Calculated properties

Calculations on a neutral O vacancy (next to 1 Hf and 2 Ti) in HfTi2SiO8 [Cmm2] (48-atom cell) with r²SCAN (remark: doubtful: the cell isn't fully relaxed) yield a total magnetic moment per cell of 2 Bohr magnetons and a maximum atom-resolved spin moment of 0.624 Bohr magnetons. With PBEsol, we obtain for SrMgHfPt$_2$ intermetallic [I$\bar{4}$m2] a K$_0$ of 93 GPa.